Computed values

Q: What does PBEsol give for the (11-20) surface of Sc2O3 (space group R3m) (6.8 Å film)?
A: The E_surf is 1.17 J m⁻².

Q: What does PBE give for a (112̄0)-oriented surface of Au₃AgIn (space group P3m1) (9.2 Å film)?
A: The mean distance to the closest neighbouring atom is 2.788 Å, the separation of the film's two opposite outermost atomic planes is 6.979 Å and the minimum nearest-neighbour distance is 2.745 Å.